Calculated properties

Crystal, Symmetry, Case, Method, Remark, Surface energy σ [J/m^2], measured
orthorhombic Bi2Ca, Cmcm, "(110) facet, 9.1 Å film", PBEsol, -, 0.61, -
HfZrCN, R3m, "(11-20) surface, 8.1 Å film", MACE-MPA-0 (machine-learned potential), -, 2.87, -
trigonal GaInN2, P3m1, "(11-20) facet, 8.4 Å film", revPBE+D3(BJ), doubtful: it includes the strain energy of another functional's geometry, 1.68, -
fcc metallic silver, -, "(001) facet, 12.2 Å film", LDA (VWN), doubtful: it includes the strain energy of another functional's geometry, 1.28, Ag (Fm-3m): mean surface energy 1.12 J/m² (polycrystal)
orthorhombic AlGaInAs3, Imm2, "(010) facet, 4.1 Å film", PET-OMAD-S (machine-learned potential), -, 0.55, -
monoclinic Ni3Pd2, C2/m, "(100) facet, 7.4 Å film", MEAM (force field), -, 1.75, -
HfNbN2, Pmmn, "(001) surface, 5.3 Å film", optB88-vdW, doubtful: it includes the strain energy of another functional's geometry, 2.46, -
trigonal Al3Cu, P-3m1, "(10-10) facet, 7.3 Å film", SevenNet-0 (machine-learned potential), -, 0.65, -
orthorhombic WTa, Cmmm, "(100) facet, 4.8 Å film", PBEsol, -, 3.73, -
trigonal TiMnAsSb, P3m1, "(11-20) facet, 3.7 Å film", MACE-MPA-0 (machine-learned potential), -, 0.74, -
hexagonal Re2Zr, P63/mmc, "(10-10) facet, 9.2 Å film", PET-MAD-S 1.6 (machine-learned potential), -, 2.93, -
tetragonal mercury(II) telluride (HgTe), I-4m2, "(100) facet, 5.9 Å film", PBE, doubtful: it includes the strain energy of another functional's geometry, 0.01, -
tetragonal NiRuGe2, P4/mmm, "(110) facet, 6.5 Å film", PBE, -, 0.75, -
orthorhombic GeSiO4, C2221, "(110) facet, 10.0 Å film", SevenNet-l3i5 (machine-learned potential), -, 1.02, -
trigonal Ti3CN2, P-3m1, "(10-10) facet, 7.9 Å film", PBEsol, doubtful: it includes the strain energy of another functional's geometry, 3.43, -
rhombohedral MgSrSeTe, R3m, "(11-20) facet, 8.7 Å film", vdW-DF-cx, doubtful: it includes the strain energy of another functional's geometry, 0.66, -
orthorhombic silicon(IV) oxide (SiO2), Pna21, "(100) facet, 10.3 Å film", LAK, doubtful: it includes the strain energy of another functional's geometry, 2.18, SiO2 (phase not stated): mean surface energy 0.3 J/m²
tetragonal AgLi3Cl3Br, I4mm, "(100) facet, 5.2 Å film", PBE, -, 0.10, -
hexagonal InMo3Se3, P63/m, "(10-10) facet, 15.2 Å film", TPSS, doubtful: it includes the strain energy of another functional's geometry, 0.01, -
rhombohedral Zn3Mg2S3Se2, R3m, "(11-20) facet, 5.9 Å film", PBEsol, -, 0.49, -
tetragonal CuYAs2, P4/nmm, "(100) facet, 5.8 Å film", r2SCAN, doubtful: it includes the strain energy of another functional's geometry, 1.29, -
trigonal WTiN, P3m1, "(11-20) facet, 7.5 Å film", LDA, doubtful: it includes the strain energy of another functional's geometry, 3.32, -
MgPdO2, R-3m, "(10-10) surface, 5.3 Å film", r2SCAN, doubtful: it includes the strain energy of another functional's geometry, 0.85, -
CsCl-type AlIr, -, "(110) facet, 16.9 Å film", PBE, doubtful: it includes the strain energy of another functional's geometry, 1.68, -